Simulation summary

nonpolar o-HfO2 (Pbcn) with a cation-site Sn fraction of 3.12% and uncompensated vacancies on 1.56% of the O sites, stress-free, one quasi-random Hf31SnO63 cell by HSE06 on r2SCAN+rVV10 geometries (remark: not checked against measurements) → theoretical energy gap (counting any defect levels) 4.31 eV
Pca2₁ ZrO2 with 18.8% Sc on cation sites, compensated by vacancies on 4.69% of O sites, stress-free, one quasi-random Zr26Sc6O61 cell by DFT-HSE06 (remark: not checked against measurements; the polar phase is strongly distorted; a more distorted form of the stress-free polar phase is lower) → theoretical energy gap (counting any defect levels) 5.01 eV
monoclinic (P21/c) Hf0.5Zr0.5O2 with Gd on 6.25% of the cation sites, Ce on 3.12% of the cation sites and compensating vacancies on 1.56% of the O sites, stress-free, one quasi-random Zr15Hf14Gd2CeO63 cell by DFT-HSE06 (remark: not checked against measurements; 4f levels left out) → theoretical energy gap (counting any defect levels) 3.92 eV
polar o-Hf0.5Zr0.5O2 co-doped with cation-site Ga (6.25%) and anion-site F (3.12%), stress-free, one quasi-random Hf15Zr15Ga2O62F2 cell, uniform polarization reversal with oxygen crossing the cation planes, through Pbcm by HSE06 on r2SCAN+rVV10 geometries → theoretical energy gap (at the transition state) 5.66 eV
bilayer of PtSSe (S-Pt-Se from the bottom) on H-MoTe2 in AbA CbA stacking, sites lettered from the bottom, anions in capitals, strained to a common lattice by DFT (LDA) (remark: not checked against measurements) → theoretical energy gap 0.39 eV
cation-codoped polar orthorhombic HfO2 containing Sc (12.5% of cation sites) and Ta (12.5% of cation sites), stress-free, one quasi-random Hf24Sc4Ta4O64 cell by DFT-HSE06 (remark: not checked against measurements) → theoretical energy gap (counting any defect levels) 5.29 eV
cation-codoped polar orthorhombic HfO2 containing Y (6.25% of cation sites) and Ta (6.25% of cation sites), (001) film at +2% biaxial strain, one quasi-random Hf28Y2Ta2O64 cell by HSE06 on r2SCAN+rVV10 geometries (remark: not checked against measurements) → theoretical energy gap (counting any defect levels) 5.38 eV
zinc blende AlN with Mg on 4.17% of the cation sites and Zr on 4.17% of the cation sites, stress-free, one quasi-random Al44Mg2Zr2N48 cell by HSE06 on r2SCAN+rVV10 geometries (remark: this method missed its lab check) → theoretical energy gap (counting any defect levels) 3.44 eV
monoclinic HfO2 (P21/c), 75% Zr on cation sites, with adjacent dopant planes stacked along the polar phase's c axis, stress-free, Zr24Hf8O64 cell by DFT-HSE06 → theoretical energy gap (counting any defect levels) 5.36 eV
polar orthorhombic (Pca21) Hf0.5Zr0.5O2 with Be on 6.25% of the cation sites and compensating vacancies on 3.12% of the O sites, stress-free, one quasi-random Hf15Zr15Be2O62 cell, lowest unconstrained path found for polarization reversal in 32 formula units by HSE06 on r2SCAN+rVV10 geometries (remark: the saddle is unconfirmed) → theoretical energy gap (at the transition state) 5.04 eV
monoclinic HfO2, space group P21/c, with Ti substituted on 6.25% of the cation sublattice, clamped to the polar phase's (001) plane at -2% biaxial strain, in its own lowest orientation, one quasi-random Hf30Ti2O64 cell by HSE06 on r2SCAN+rVV10 geometries (remark: not checked against measurements) → theoretical energy gap (counting any defect levels) 4.79 eV
iron-doped ZrO2, monoclinic P21/c polymorph, 6.25% cation-site substitution, 1.56% of O sites vacant as compensation, stress-free, one quasi-random Zr30Fe2O63 cell by HSE06 on r2SCAN+rVV10 geometries (remark: not checked against measurements) → theoretical energy gap (counting any defect levels) 3.80 eV
wurtzite Ga0.75Sc0.25N with oxygen substituted on 6.25% of anion sites and a compensating cation-vacancy concentration of 2.08% of cation sites, stress-free, one quasi-random Ga35Sc12N45O3 cell by HSE06 on r2SCAN+rVV10 geometries (remark: this method missed its lab check) → theoretical energy gap (counting any defect levels) 3.03 eV
wurtzite AlN alloyed with Dy at 4.17% of the cation sites, stress-free, one quasi-random Al46Dy2N48 cell, lowest unconstrained path found for polarization reversal in 48 formula units by HSE06 on r2SCAN+rVV10 geometries (remark: 4f levels left out) → theoretical energy gap (at the transition state) 4.83 eV
polar orthorhombic (Pca21) ZrO2 with Ti on 6.25% of the cation sites, (001) film at +3% biaxial strain, one quasi-random Zr30Ti2O64 cell by HSE06 on r2SCAN+rVV10 geometries (remark: not checked against measurements) → theoretical energy gap (counting any defect levels) 4.79 eV
wurtzite AlN with 16.7% In on the cation sublattice, the In atoms occupying only every other basal plane, stress-free, Al40In8N48 cell, uniform polarization reversal through the layered hexagonal structure by HSE06 on r2SCAN+rVV10 geometries → theoretical energy gap (at the transition state) 3.53 eV
Ba-substituted perovskite SrTiO3 (3 Ba on Sr sites per 4 formula units), lowest arrangement found, (001) film at +2% biaxial strain, space group Pmm2 by DFT-PBEsol (remark: not checked against measurements; for one orientation of the dopants) → theoretical energy gap 2.25 eV
Pca2₁ HfO2 with 3.12% Ba on cation sites, compensated by vacancies on 1.56% of O sites, (001) film at 0% biaxial strain, one quasi-random Hf31BaO63 cell by DFT (LDA) (remark: not checked against measurements) → theoretical energy gap (counting any defect levels) 3.92 eV
Nd:HfO2 in the antipolar Pbca phase, 18.8 cation% Nd, with compensating V_O on 4.69% of O sites, stress-free, one quasi-random Hf26Nd6O61 cell by HSE06 on r2SCAN+rVV10 geometries (remark: not checked against measurements; the antipolar phase is strongly distorted; 4f levels left out) → theoretical energy gap (counting any defect levels) 5.23 eV
polar orthorhombic Hf0.5Zr0.5O2 doped with 6.25% Sc (cation-site basis) with both compensating (1.56%) and uncompensated (1.56%) vacancies on the O sites, stress-free, one quasi-random Hf15Zr15Sc2O62 cell by DFT (LDA) (remark: not checked against measurements) → theoretical energy gap (counting any defect levels) 1.18 eV
cation-codoped polar orthorhombic ZrO2 containing La (3.12% of cation sites) and Nb (3.12% of cation sites), stress-free, one quasi-random Zr30LaNbO64 cell by DFT-PBEsol (remark: not checked against measurements) → theoretical energy gap (counting any defect levels) 3.13 eV
monoclinic HfO2, space group P21/c, with Ti substituted on 12.5% of the cation sublattice, clamped to the polar phase's (111) plane at -2% biaxial strain, in its own lowest orientation, one quasi-random Hf28Ti4O64 cell by HSE06 on r2SCAN+rVV10 geometries (remark: not checked against measurements; the monoclinic phase is strongly distorted) → theoretical energy gap (counting any defect levels) 4.83 eV
anatase cell of 16 TiO2 units with 2 Ga and 1 W occupying Ti positions, lowest arrangement found, stress-free, space group P-4m2 by HSE06 on r2SCAN+rVV10 geometries (remark: not checked against measurements) → theoretical energy gap 3.78 eV
Pca2₁ ZrO2 with 3.12% Ca on cation sites, compensated by vacancies on 1.56% of O sites, (001) film at -3% biaxial strain, one quasi-random Zr31CaO63 cell, uniform polarization reversal with oxygen crossing the cation planes, through Pbcm by HSE06 on r2SCAN+rVV10 geometries → theoretical energy gap (at the transition state) 4.75 eV